Formula	Space group	Case	Functional	Lowest optical phonon at the zone centre (negative if imaginary) [cm⁻¹]
TaSi2C3	P3m1	+2% uniaxial strain along [0001], other dimensions held	GGA-PBEsol	86.11